1. reaction Ir(EtCp)(chd)* → Ir(cyclo[CH2CHCHCHCHCH])(EtCp)* + H* on Ir(211), chd: 1,3-cyclohexadiene: rev-vdW-DF2 (remark: this method puts whole depositions too far uphill) surface reaction energy ΔE, each adsorbate in its own cell -1.30 eV
2. bare TiN(100), reaction Ru(tmm)(CO)3 → C7H5O3Ru* + H* (by C-H scission, with the H going to the surface's N; Ru(tmm)(CO)3 = tricarbonyl(trimethylenemethane)ruthenium), 1.16 nm² cell: RPBE//r2SCAN+rVV10 (remark: not checked against measurements) ΔEr for forming the adsorbed products from the non-interacting reactants 1.65 eV
3. clean Si(001)-2×1, strained by −3.0% in its plane, with its top layer of As, reaction 2 As (top layer) → As2(g) + a dimer vacancy (desorption of a group V dimer) at the two atoms of one dimer (bare As and bare As), 2.22 nm² cell: rev-vdW-DF2//r2SCAN+rVV10 (remark: not checked against measurements; for the first to leave a perfect terrace) reaction energy ΔEr to the isolated products 5.25 eV
4. dissociation of adsorbed SiI2CH3 into adsorbed CH3 and SiI2 on the Si-terminated TaSi2(10-12) surface: rev-vdW-DF2 (remark: not checked against measurements) surface reaction energy ΔE, each adsorbate in its own cell 0.14 eV
5. the reaction MoO(OH)N* + H* → MoON* + H2O* on Mo/N-terminated β-Mo2N(001): optB88-vdW//rev-vdW-DF2 (remark: this method puts whole depositions too far uphill) surface reaction energy ΔE, each adsorbate in its own cell 1.34 eV
6. reaction ScBr* → Sc* + Br* on Al/Sc-terminated Al3Sc(111) precovered with 12.1 N per nm², slab cell with a surface area of 1.16 nm²: r2SCAN+rVV10//rev-vdW-DF2 (remark: this method puts whole depositions too far uphill; the surface itself rearranges; the layer rearranges into a higher form than its reference, and a lower one may exist; the layer rearranges into a lower form than its reference; an adsorbed state may be short-lived; the layer has a lower arrangement that the search missed; may include a further rebuilding of the surface) surface reaction energy ΔE, each adsorbate in its own cell 0.30 eV
7. EtCp + O → cyclo[C(CH2CH2)CHCHCHCH] + OH (all species adsorbed on Ru(10-11)): r2SCAN+rVV10//rev-vdW-DF2 (remark: not checked against measurements) surface reaction energy ΔE, each adsorbate in its own cell 0.22 eV
8. reaction iPr-amd* → CH3CH(CH2)NC(CH3)NCH(CH3)CH3* + H* on Al/Co-terminated CoAl(110), iPr-amd: N,N'-diisopropylacetamidinate: RPBE//rev-vdW-DF2 (remark: not checked against measurements) surface reaction energy ΔE, each adsorbate in its own cell -0.55 eV
9. surface reaction CH3NH(a) → CH3(a) + NH(a) over Ni-terminated Ni2Si(100) (δ phase, axes b < a < c): r2SCAN+rVV10//rev-vdW-DF2 (remark: not checked against measurements) surface reaction energy ΔE, each adsorbate in its own cell 0.21 eV
10. elementary step BH3* → BH2* + H* on B-covered Mo(110) with 23.2 preadsorbed B atoms per nm², slab cell with a surface area of 1.12 nm²: rev-vdW-DF2 (remark: not checked against measurements; an adsorbed state may be short-lived) surface reaction energy ΔE, each adsorbate in its own cell -0.36 eV
11. the reaction PH2* → PH* + H* on Si-terminated PtSi(011) (axes b < a < c): optB88-vdW//rev-vdW-DF2 (remark: not checked against measurements) surface reaction energy ΔE, each adsorbate in its own cell -0.18 eV
12. reaction Ti(cyclo[CCHCHCHCH])* → Ti* + cyclo[CCHCHCHCH]* on Al-terminated γ-TiAl(110): optB88-vdW//rev-vdW-DF2 (remark: this method puts whole depositions too far uphill) surface reaction energy ΔE, each adsorbate in its own cell 1.80 eV
13. a-Si3N4 with 4.3 NH2/nm² and 4.3 NH/nm², reaction N-H* + Ru(tmm)(CO)3 → N-Ru(CO)3(tmm·H)* (Ru(tmm)(CO)3 = tricarbonyl(trimethylenemethane)ruthenium) at a full inhibitor layer of pivalic acid (bound by tBuCOOH + NH2* → C5H9O2* + NH3; 3.4 per nm²), less one molecule per cell,, in-plane cell area 1.16 nm²: rev-vdW-DF2//r2SCAN+rVV10 (remark: not checked against measurements; its edge-sharing tetrahedra may be unusually reactive; one patch of a glass that a learned potential made; the slab has a lower form) ΔEr for forming the adsorbed products from the non-interacting reactants 1.40 eV
14. reaction HMe-amd* → Me-amd* + H* on Sc/Si-terminated ScSi(010) (axes c < a < b), HMe-amd: N,N'-dimethylacetamidine, Me-amd: N,N'-dimethylacetamidinate: RPBE//rev-vdW-DF2 (remark: not checked against measurements; the program warned about an electronic state) surface reaction energy ΔE, each adsorbate in its own cell -1.33 eV
15. amorphous Al2O3 with 7.2 OH per nm², reaction Ru(tmm)(CO)3 → Ru(tmm)(CO)2* + CO (Ru(tmm)(CO)3 = tricarbonyl(trimethylenemethane)ruthenium) at a full inhibitor layer of ethanol (bound by EtOH + OH* → C2H5O* + H2O; 5.4 per nm²), less one molecule per cell,, 1.11 nm² cell: ωB97M-V//r2SCAN+rVV10 (remark: not checked against measurements; a product has no bond to the surface, and might desorb; one patch of a glass that a learned potential made; the slab has a lower form) ΔEr for forming the adsorbed products from the non-interacting reactants 1.40 eV, reaction energy between isolated reactants and isolated products 1.41 eV
16. the reaction CHCCH* → CHC* + CH* on Si-terminated IrSi(011) (axes b < a < c): rev-vdW-DF2 (remark: not checked against measurements) surface reaction energy ΔE, each adsorbate in its own cell 0.93 eV
17. amorphous HfO2 with 6.7×10¹⁴ OH/cm², reaction O-H* + Ru(PhEt)(Et-chd) → O-Ru(Et-chd)(PhEt·H)* (Ru(PhEt)(Et-chd) = (1-ethyl-1,4-cyclohexadiene)(ethylbenzene)ruthenium), in-plane cell area 1.19 nm²: ωB97M-V//r2SCAN+rVV10 (remark: not checked against measurements; one patch of a glass that a learned potential made) reaction energy to the adsorbed products relative to the separated reactants (annealed surface) -0.36 eV
18. bare Co(0001), reaction HfCp(NMe2)3 → C11H22HfN3* + H* (by C-H scission; HfCp(NMe2)3 = (cyclopentadienyl)tris(dimethylamido)hafnium), 0.84 nm² cell: rev-vdW-DF2//r2SCAN+rVV10 (remark: not checked against measurements) ΔEr for forming the adsorbed products from the non-interacting reactants -1.42 eV
19. hydroxylated anatase TiO2(001), with 4.7 terminal OH per nm², etch step *Ti + *OH + HBr(g) → *Ti-Br + H2O(g) (HBr turning OH into H2O), 1.28 nm² cell: r2SCAN+rVV10 (remark: not checked against measurements; other bonds change too) reaction energy ΔE = E(separated products) − E(separated reactants), best site found -0.08 eV
20. SiH2Cl(a) → SiH2(a) + Cl(a) on the Si-terminated (112) face of the tetragonal polymorph of MoSi2: optB88-vdW//rev-vdW-DF2 (remark: not checked against measurements) surface reaction energy ΔE, each adsorbate in its own cell -0.38 eV
21. OH/H-terminated Si(100)-(2×1) (one of each per dimer, all OH on the same side of the dimer row), reaction O-H* + SiMe3(NMe2) → O-SiMe3* + HNMe2 (SiMe3(NMe2) = (dimethylamino)trimethylsilane), in-plane cell area 1.18 nm²: ωB97M-V//r2SCAN+rVV10 (remark: not checked against measurements) ΔEr for forming the adsorbed products from the non-interacting reactants -1.33 eV, reaction energy between isolated reactants and isolated products -0.99 eV, product desorption energy 0.34 eV
22. amorphous SiO2 with 4.1×10¹⁴ OH/cm², reaction O-H* + Hf(NMe2)4 → O-Hf(NMe2)3* + HNMe2 (Hf(NMe2)4 = tetrakis(dimethylamido)hafnium) at a full inhibitor layer of 1,2,4-triazole (bound by triazole + OH* → C2H2N3* + H2O; 3.4 per nm²), in-plane cell area 1.45 nm²: ωB97M-V//r2SCAN+rVV10 (remark: not checked against measurements; one patch of a glass that a learned potential made; other bonds change too; the slab has a lower form) ΔEr for forming the adsorbed products from the non-interacting reactants -2.31 eV, reaction energy between isolated reactants and isolated products -1.81 eV
23. reaction CH3CH(CH3)NC(CH3)NC(CH3)CH3* + O* → CH3CH(CH3)NC(CH3)NC(CH2)CH3* + OH* on the Cu(111) surface: r2SCAN+rVV10//rev-vdW-DF2 (remark: not checked against measurements) surface reaction energy ΔE, each adsorbate in its own cell -0.82 eV
24. hydroxylated monoclinic ZrO2(-111), with 4.5 bridging OH per nm², reaction O-H* + O-Zr(C5H5)(NMe2)2* → (O)2Zr(C5H5)(NMe2)* + HNMe2 (later ligand exchange; following O-H* + ZrCp(NMe2)3 → O-Zr(C5H5)(NMe2)2* + HNMe2; the grafted Zr is bonded to two O of the surface), 1.33 nm² cell: r2SCAN+rVV10 (remark: not checked against measurements; may be largely strain) reaction energy ΔEr to the isolated products 0.66 eV, reaction energy with products still adsorbed 0.16 eV, E_des of the gaseous product 0.51 eV